Simulation summary

GaAl3P4 (space group P-43m), calcium substitutional on gallium, alloy with ordered site occupancies by DFT-r2SCAN -> distance between Ca and its nearest neighbor P in the 0 charge state 2.69 angstrom, Δr(Ca) from the lattice site, q = 0 0.26 angstrom, distance between Ca and its nearest neighbor P in the -1 charge state 2.69 angstrom, Δr(Ca) from the lattice site, q = -1 0.03 angstrom